First-principles data

Crystal & Symmetry & System & Method & Remark & Result \\
\hline
wurtzite AlN & - & Li_Al–V_N complex, charge +1, atom: Li with 3 N at 1.92 to 1.95 Å, part of the defect & PBEsol ΔSCF on r2SCAN geometries & such values missed their lab check, which had only other elements & Li 1s XPS chemical shift vs. Li on the Al site (q = -2) 1.80 eV \\
cubic Sc2O3 & #206 & V_Sc–H_i complex, C1 geometry, q = -2 & HSE06 at r2SCAN's lattice & - & H–O bond length at the defect 0.979 angstrom; H···O distance from the defect H atom to the nearest acceptor it points toward 1.947 angstrom \\
cubic Cu & #225 & cleavage fracture on a (100) plane decorated with As_Cu substitutional defects, 3.92 As atoms/nm² (1 per 4 primitive surface cells), charge-neutral supercell, cleaved between atomic layers 1.79 Å apart, As on the relaxed cleavage surface & r2SCAN meta-GGA & - & net Bader charge of arsenic -0.39 e; d_min(As-Cu) 2.536 angstrom; height h_As above the highest host surface atom 0.22 angstrom \\
the aqueous cleavage of the Ge-H bond of GeH2(SiH3)-H (a cluster model of SiGe) by acid hydrolysis with H3O⁺ & - & 3 further explicit waters, etchant at 1 mol/L, direct path with no adduct & ωB97M-V/SMD//B3LYP-D4 & this method missed its lab check; ωB97M-V's barriers for Ge and SiGe are far above those from measured etch rates & overall free-energy barrier ΔG‡ (25 °C, largest climb from the reactants or any earlier minimum) 147.9 kJ mol⁻¹; common logarithm of the transition-state theory (TST) rate per bond per second in 1 molar etchant at 25 °C -13.1; log k2 (Eyring, per bond, k2 in M⁻¹ s⁻¹, 25 °C, infinite dilution) -13.1 \\
SiO2(101) (α-cristobalite, single SiOH: 4.9 nm⁻²) & - & surface O atom (bonded to H and Si, and to La of the adsorbate; level with the adsorbate-free surface's top heavy atom) beside the adsorbed product of the step O-La(C5H5)2* + O3 → O-La(C5H5)(C5H5O3)* (earlier: LaCp3 binds at O-H and loses Cp as CpH), surface coverage 0.61 nm⁻² & r2SCAN+rVV10 & the product may have lower forms & bonded O–H distance 0.97 angstrom; bonded O–Si distance 1.64 angstrom; O–La bond length to the adsorbate 2.78 angstrom \\
amorphous indium gallium oxide with an atomic In:Ga ratio of 2:1 & - & Ga atom (with a share of the trapped electrons; neighbours O at 1.88, 1.91 and 1.92 Å; nearest metal In at 2.65 Å; 3.42 Å from the defect) at interstitial H (charge -1; as a hydroxyl; nearest metals In at 2.4 Å, Ga at 2.4 Å, In at 2.6 Å, In at 2.6 Å and In at 3.1 Å) & LAK on r2SCAN geometries & such values missed their lab check; a learned potential made the glass; metals trap two of the electrons, and in HSE06 such forms are almost never as stable as charge +1; includes a lasting rearrangement of the glass & ⁷¹Ga quadrupolar coupling constant C_Q -19.4 MHz; EFG asymmetry parameter η 0.13 \\
ZrN & Fm-3m & randomly placed Ru atoms on Zr sites, 2.9 per 100 lattice sites, or 6% of the Zr sites, atoms at rest, averaged over directions & r2SCAN + Kubo-Greenwood on PBEsol geometries & - & electrical resistivity in the T → 0 limit 33.1 uOhm cm; ρ_res/c (c = defect concentration) 11 μΩ cm per % of sites \\
outward diffusion of S at the Si-terminated Mo3Si(110) surface & - & 1.5 S atoms/nm², from its most stable site 2.15 to 4.3 Å deep to that up to 2.15 Å deep & r2SCAN+rVV10 on rescaled rev-vdW-DF2 geometries & not checked against measurements; metastable, as a structure with a displaced host atom lies over 1 eV lower & zero-point-exclusive overall barrier height 1.00 eV \\
clean Rh(111) single-crystal surface & - & ordered monolayer of the thiol C11H25NS (R-SH → RS* + ½ H2, R = 11-aminoundecyl), molecular coverage 4.02 nm⁻², 1 per periodic cell & rev-vdW-DF2 & this kind of calculation missed its lab check; such changes were mostly too negative & work function change upon coating -2.55 eV \\
Ir(C2H4)Cp adsorbed on Ir(211) precovered with 4.4 CO per nm² & - & 1.82 nm² of surface per periodic cell & RPBE//rev-vdW-DF2 & the same calculation in rev-vdW-DF2 missed its lab check on clean surfaces; the clean surface's cell may differ in width & adsorption energy difference from the bare surface (positive if weaker) 0.98 eV \\
amorphous indium gallium oxide with an atomic In:Ga ratio of 1:5 & - & O atom (bonded to 2 In and 2 Ga at 1.88 to 2.32 Å), quenched, defect-free, sample ID 8 & LAK on r2SCAN geometries & such values missed their lab check; a learned potential made the glass & electric quadrupole coupling constant C_Q of the O-17 nucleus 1.82 MHz \\
V_N–2H complex near the interface of SiO2 on the polar GaN faces & - & 1.3 Å deep in GaN, interface 1, Ga-face (0001) GaN/SiO2 & r2SCAN meta-GGA & one site in one model; a metastable level in HSE06; the passivant doesn't stay bonded at the defect; the defect moves or rebonds away from this site; includes a wider rearrangement of the stack; its depth differs with its charge; the same calculation in HSE06 missed its lab check & Et − Ev (+5/+4), GaN 0.89 eV; Et − Ev (+4/+3), GaN 0.83 eV; Et − Ev (+3/+2), GaN 1.03 eV; Et − Ev (+2/+1), GaN 0.29 eV \\
hydroxylated monoclinic HfO2(-111), with 2.3 terminal OH and 2.3 bridging OH per nm² & - & surface Hf atom (bonded to 6 O, and to O of the adsorbate; 1.5 Å below the adsorbate-free surface's top heavy atom; one of 2 alike) beside intact adsorbed Hf(OiPr)4, coverage 0.57 per nm² & HSE06 ΔSCF on r2SCAN+rVV10 geometries & its lab check passed, but had no case like this; less sure for a transition metal in a compound & Hf 4f7/2 BE shift from the substrate signal 0.04 eV \\
ZnO, layered hexagonal, buckling suppressed by constraint, Ti dopant on 4.17% and compensating V_cation on 4.17% of cation sites & - & zero external stress, random alloy modelled by one Zn44Ti2O48 SQS & HSE06 on r2SCAN+rVV10 geometries & not checked against measurements & ΔE vs. wurtzite (B4) 91.3 meV per formula unit \\
Mn interstitial in a-HfSiO4 & - & charge state +3, EF at midgap, averaged over the lowest-energy site of each cell & DD-PBE0 on r2SCAN geometries & not checked against measurements; a learned potential made the glass & solution energy relative to a free Mn atom -2.44 eV \\
adlayer of MeCp on Al-terminated D023-ZrAl3(110) & - & 1.47 nm² of surface per periodic cell & rev-vdW-DF2 & not checked against measurements; lies above a mixture of thinner and denser layers in rev-vdW-DF2 & average formation energy per adsorbate with respect to CH4 and H2 gases, 3.4 adsorbates/nm² 5.68 eV \\